Simulation summary

1. PtMnSb in I-4m2, No. 119: DFT-PBE (remark: not the ground state) mass per unit volume 10.11 g/cm^3, mean nearest-neighbour (NN) spacing 2.707 angstrom, lattice parameter a 4.448 angstrom, c 6.172 angstrom, Pt-site bond length averaged over the 8 nearest neighbours 2.707 angstrom; vs experiment: PtMnSb (C1b, F-43m): density = 10.38 g/cm³ (slowly cooled from 850 C, ordered)